First-principles data

## fluorite CaF2(111) on a rhombohedral GeTe(11-20) substrate
r²SCAN+rVV10 results
work of separation: 0.256 J/m²
shortest distance across: 2.09 Å
interface dipole: -0.551 eV

## β-Ta2N(10-10)/trigonal GaPO4(10-10)
r²SCAN+rVV10 with HSE06 band edges results
remark: this method failed a lab check: a barrier's change between two metals on one substrate
electron barrier: 0.492 eV
hole barrier: 6.22 eV

## hexagonal WSe2(0001) on a cubic BAs(111)A substrate, lattice match 2
r²SCAN+rVV10 with HSE06 band edges results
valence offset (film less substrate): -0.647 eV
conduction offset (film less substrate): -0.985 eV

## orthorhombic RuB2(001) on a trirutile MgSb2O6(001) substrate
r²SCAN+rVV10 results
shortest distance across: 1.96 Å
interface dipole: -2.32 eV

## cubic BaO(100) on a rhombohedral AgScO2(01-12) substrate
r²SCAN+rVV10 with HSE06 band edges results
valence offset (film less substrate): -0.0845 eV
conduction offset (film less substrate): -0.380 eV

## YO [R-3m]
r2SCAN results
bulk modulus: 113 GPa

## ZnxCd1−xSe (x = 0.3125)/MgSe heterostructure, pseudomorphic on Zn0.375Cd0.625Se(001)
HSE06 + SOC results
electron barrier from the first layer into the second: 1.07 eV
hole barrier from the first layer into the second: 0.875 eV
theoretical first layer's gap: 1.57 eV
theoretical second layer's gap: 3.52 eV

## rock-salt NaI(100) on a chalcopyrite AgGaTe2(110) substrate, lattice match 2
r²SCAN+rVV10 results
work of separation: 0.210 J/m²
shortest distance across: 2.83 Å
interface dipole: -0.423 eV